First-principles data

MACE-MPA-0 (machine-learned potential) run on LaGdGe2Sn2 (I-4m2), (1+1) SL finished: formation energy = -0.51 eV/atom
LAK run on HfTiN (Cmmm), (1+1) SL (remark: doubtful: it includes the strain energy of another functional's geometry) finished: formation energy = -1.31 eV/atom
rev-vdW-DF2 run on LuAuSn (P63mc) finished: formation energy = -0.75 eV/atom
PET-MAD-S 1.6 (machine-learned potential) run on PtPdTe4 (P2/m) finished: formation energy = -0.40 eV/atom
MS2 run on Zr3CN (R-3) (remark: doubtful: it includes the strain energy of another functional's geometry) finished: formation energy = -1.11 eV/atom
rVV10 run on Au2Bi2PNCl2 (R3m), (1+1) SL finished: formation energy = 0.16 eV/atom
PBEsol run on Ru4Zn2SnGe (P4/mmm), 3 + 3 superlattice finished: formation energy = -0.05 eV/atom
PET-OMat-S (machine-learned potential) run on SnGe3Te2Se2 (Cm), (4+4) SL finished: formation energy = -0.20 eV/atom
r2SCAN run on HfCo2Ge (P4/mmm) (remark: doubtful: it includes the strain energy of another functional's geometry) finished: formation energy = -0.14 eV/atom
PBE run on ScInN2 (P3m1), (2+2) SL (remark: doubtful: it includes the strain energy of another functional's geometry) finished: formation energy = -0.82 eV/atom
LDA run on MnNi6Co (Amm2) (remark: doubtful: it includes the strain energy of another functional's geometry) finished: formation energy = 0.03 eV/atom
r2SCAN run on AlInB2Sb4 (P-4m2), (2+2) SL finished: formation energy = 0.27 eV/atom
PBE run on MgCdZn2O4 (Pm), (1+1) SL (remark: doubtful: it includes the strain energy of another functional's geometry) finished: formation energy = -1.53 eV/atom
PBEsol run on HfZrSO (P3m1), 1 + 1 superlattice finished: formation energy = -1.99 eV/atom
PBE run on PtPdGe2 (Pmc21) finished: formation energy = -0.46 eV/atom
AM05 run on La3Pb (Pm-3m) (remark: doubtful: it includes the strain energy of another functional's geometry) finished: formation energy = -0.40 eV/atom
MS2 run on YHfC4 (Pmmm) (remark: doubtful: it includes the strain energy of another functional's geometry) finished: formation energy = 0.30 eV/atom
PBE run on PdFe2 (I4/mmm) finished: formation energy = 0.02 eV/atom
r2SCAN run on HfNbCN (P3m1) finished: formation energy = -1.26 eV/atom
rev-vdW-DF2 run on TaS2, nanosheet finished: formation energy = -1.10 eV/atom
SCAN run on Mg4S2SeTe (Pm) (remark: doubtful: it includes the strain energy of another functional's geometry) finished: formation energy = -1.43 eV/atom
rVV10 run on LaPd2Sb2 (P4/nmm) (remark: doubtful: it includes the strain energy of another functional's geometry) finished: formation energy = -0.78 eV/atom
PET-OMat-S (machine-learned potential) run on FeCoPt4Ni2 (Pmmm), (2+2) SL finished: formation energy = -0.15 eV/atom
PBE run on Pb2MnSe2Te (P3m1) (remark: doubtful: it includes the strain energy of another functional's geometry) finished: formation energy = -0.36 eV/atom
PBE+D3 run on Ga2SbBi (R3m) (remark: doubtful: it includes the strain energy of another functional's geometry) finished: formation energy = -0.07 eV/atom
PBEsol run on Hf3Zr3O2 (P321), (1+1) SL finished: formation energy = -1.48 eV/atom
r2SCAN run on Ag2TaNbO6 (R32), (2+2) SL finished: formation energy = -2.19 eV/atom
optB86b-vdW run on PdRuCo8 (P2/m), (1+1) SL (remark: doubtful: it includes the strain energy of another functional's geometry) finished: formation energy = 0.10 eV/atom
TPSS run on KGeSb (P63mc) finished: formation energy = -0.28 eV/atom
PBE+D3(BJ) run on ZnAl2S4, nanosheet finished: formation energy = -0.94 eV/atom
PET-OMat-S (machine-learned potential) run on ScInAlN3 (I4mm) finished: formation energy = -0.83 eV/atom
PET-OMAD-S (machine-learned potential) run on Pd2SnPtTe4 (P-1), 2 + 2 superlattice finished: formation energy = -0.26 eV/atom